Calculations on MoO2(acac)2 adsorbed on Mo(110) precovered with 3.4 C2H5 per nm² (1.75 nm² cell, acac: acetylacetonate) with RPBE//rev-vdW-DF2 (remark: the same calculation in rev-vdW-DF2 missed its lab check on clean surfaces; an adsorbed state may be short-lived) yield an E_ads − E_ads(clean surface), positive if weaker of 1.84 eV. With RPBE//rev-vdW-DF2, we obtain for atomic O adsorbed on Ru(0001) precovered with 1.3 chd per nm² (1.59 nm² cell, chd: 1,3-cyclohexadiene) (remark: the same calculation in rev-vdW-DF2 missed its lab check on clean surfaces; the search may have missed a lower arrangement of the layer; the clean surface's cell may differ in width) an E_ads − E_ads(clean surface), positive if weaker of -0.01 eV. Calculations on Ni(CO)3 adsorbed on the Si-precovered (5.2 nm⁻²), Ni/Si-terminated (111) surface of NiSi (1.16 nm² cell) with rev-vdW-DF2 (remark: this method missed its lab check on clean surfaces; an adsorbed state may be short-lived) yield an E_ads − E_ads(clean surface), positive if weaker of 0.39 eV. Calculations on atomic H adsorbed on Ru/Si-terminated CsCl-type RuSi(110) precovered with 1.2 dmbd per nm² (1.7 nm² cell, dmbd: 2,3-dimethylbutadiene) with rev-vdW-DF2 (remark: this method missed its lab check on clean surfaces; the clean surface's cell may differ in width) yield an E_ads − E_ads(clean surface), positive if weaker of -0.09 eV. Calculations on an adsorbed N atom on the Si-terminated CoSi2(111) surface precovered with 5.4 SiCl/nm² (1.12 nm² cell) with rev-vdW-DF2 (remark: this method missed its lab check on clean surfaces; the surface itself rearranges) yield an E_ads − E_ads(clean surface), positive if weaker of 0.44 eV. Calculations on SiH2Cl2 adsorbed on Si-terminated NbSi2(10-12) precovered with 5.2 I per nm² (1.53 nm² cell) with RPBE//rev-vdW-DF2 (remark: the same calculation in rev-vdW-DF2 missed its lab check on clean surfaces; the surface itself rearranges; an adsorbed state may be short-lived; it binds differently on the clean surface) yield an E_ads − E_ads(clean surface), positive if weaker of 0.32 eV. Calculations on HCHO on Ir(111) with 3.9 preadsorbed CH per nm² (1.03 nm² cell) with RPBE//rev-vdW-DF2 (remark: the same calculation in rev-vdW-DF2 missed its lab check on clean surfaces; an adsorbed state may be short-lived) yield an E_ads − E_ads(clean surface), positive if weaker of 0.21 eV. Calculations on Cu(hfac)2 adsorbed on Al-terminated θ-CuAl2(001) precovered with 2.7 C2H5 per nm² (1.83 nm² cell, hfac: hexafluoroacetylacetonate) with RPBE//rev-vdW-DF2 (remark: the same calculation in rev-vdW-DF2 missed its lab check on clean surfaces; the surface itself rearranges; it may split as it lands; it binds differently on the clean surface) yield an E_ads − E_ads(clean surface), positive if weaker of 1.70 eV. Calculations on H2 on acac-precovered Rh(111) (1.3 acac/nm²) (1.57 nm² cell, acac: acetylacetonate) with optB88-vdW//rev-vdW-DF2 (remark: the same calculation in rev-vdW-DF2 missed its lab check on clean surfaces; it may split as it lands; the clean surface's cell may differ in width) yield an E_ads − E_ads(clean surface), positive if weaker of 0.01 eV. Calculations on Al(CH3)3 adsorbed on Al/Sc-terminated Al3Sc(111) precovered with 8.6 Cl per nm² (1.16 nm² cell) with r²SCAN+rVV10//rev-vdW-DF2 (remark: the same calculation in rev-vdW-DF2 missed its lab check on clean surfaces; it binds differently on the clean surface) yield an E_ads − E_ads(clean surface), positive if weaker of 0.55 eV. With optB88-vdW//rev-vdW-DF2, we obtain for NiCp adsorbed on Al/Ni-terminated NiAl(110) precovered with 3.7 I per nm² (1.64 nm² cell) (remark: the same calculation in rev-vdW-DF2 missed its lab check on clean surfaces; the clean surface's cell may differ in width) an E_ads − E_ads(clean surface), positive if weaker of -0.16 eV. Calculations on Si2H6 adsorbed on Si-terminated NiSi2(111) precovered with 3.3 acac per nm² (1.54 nm² cell, acac: acetylacetonate) with optB88-vdW//rev-vdW-DF2 (remark: the same calculation in rev-vdW-DF2 missed its lab check on clean surfaces; the clean surface's cell may differ in width) yield an E_ads − E_ads(clean surface), positive if weaker of -0.01 eV. Calculations on Si2H6 on Si-terminated tetragonal MoSi2(112) in the presence of preadsorbed molybdenum (19.4 × 10¹⁴ atoms/cm²) (1.24 nm² cell) with optB88-vdW//rev-vdW-DF2 (remark: the same calculation in rev-vdW-DF2 missed its lab check on clean surfaces; the surface itself rearranges; the layer rearranges into a lower form than its reference; an adsorbed state may be short-lived; it may split as it lands; it binds differently on the clean surface) yield an E_ads − E_ads(clean surface), positive if weaker of -2.73 eV. Calculations on Ti(CH3CH(CH3)O)4 adsorbed on Al-terminated Al3Ti(110) precovered with 5.9 CH3 per nm² (1.87 nm² cell) with RPBE//rev-vdW-DF2 (remark: the same calculation in rev-vdW-DF2 missed its lab check on clean surfaces; an adsorbed state may be short-lived; it binds differently on the clean surface) yield an E_ads − E_ads(clean surface), positive if weaker of 0.87 eV.